DFT results

At the DFT-r2SCAN level, ZnSnF4 (P-1, triclinic) shows a computed band gap E_g of 3.52 eV.
According to DFT-HSE06, antifluorite Li2S has a computed band gap E_g of 4.33 eV.